| compound | system | theory | remark | result |
|---|---|---|---|---|
| a Ge dangling bond (backed by two Ge and one O) with added Cl near the interface of Al2O3 on Ge(001) | 0.8 Å into the Ge from interface 1, the upper (001) face of Ge against Al2O3 | r2SCAN | one site in one model; the site was built around H, so may be tight; a lower structure may be missing; not checked against measurements | ΔE_rxn for passivation (ref. molecular Cl2, E_F at Ge midgap, neg. = exothermic) -1.85 eV; passivation energy with HCl, releasing 1/2 H2 (negative if exothermic, Fermi level at Ge midgap) -0.89 eV |
| O vacancy with added Cl near the amorphous SiO2/amorphous InGaZnO4 interface | a-InGaZnO4 side of interface 2, d = 1.2 Å | r2SCAN | one site in one model; includes a wider rearrangement of the stack; a lower structure may be missing; not checked against measurements | E_reaction (passivation, Cl2 reservoir) at E_F = E_midgap of amorphous InGaZnO4, negative for exothermic -2.04 eV; passivation reaction energy at the midgap Fermi level of amorphous InGaZnO4, HCl consumed and 1/2 H2 formed (negative if exothermic) -1.07 eV |
| O vacancy with added Cl near the amorphous Al2O3/amorphous InGaZnO4 interface | a-Al2O3 side of interface 1, d = 0.6 Å | HISS | one site in one model; a lower structure may be missing; not checked against measurements | E_reaction (passivation, Cl2 reservoir) at E_F = E_midgap of amorphous InGaZnO4, negative for exothermic 0.62 eV; passivation reaction energy at the midgap Fermi level of amorphous InGaZnO4, HCl consumed and 1/2 H2 formed (negative if exothermic) 1.64 eV |
| O vacancy with added Cl near the amorphous HfO2/amorphous In2O3 interface | a-HfO2 side of interface 1, d = 2.0 Å | HSE06 | one site in one model; a lower structure may be missing; includes a wider rearrangement of the stack; not checked against measurements | E_reaction (passivation, Cl2 reservoir) at E_F = E_midgap of amorphous In2O3, negative for exothermic -0.12 eV; passivation reaction energy at the midgap Fermi level of amorphous In2O3, HCl consumed and 1/2 H2 formed (negative if exothermic) 0.86 eV |